{"compound": "VWIrNi", "space_group": "Pmmm", "method": "MS0", "formation energy [eV/atom]": -0.32}
{"compound": "MgNiPtZn", "space_group": "F-43m", "method": "hybrid DFT (HSE06)", "remark": "doubtful: it includes the strain energy of another functional's geometry", "formation energy [eV/atom]": -0.54}
{"compound": "HfW2N", "space_group": "Cmmm", "method": "DFT-LDA", "formation energy [eV/atom]": -0.64}
{"compound": "K4H2ClBr", "space_group": "P2/m", "method": "DFT-LDA", "remark": "doubtful: it includes the strain energy of another functional's geometry", "formation energy [eV/atom]": -1.15}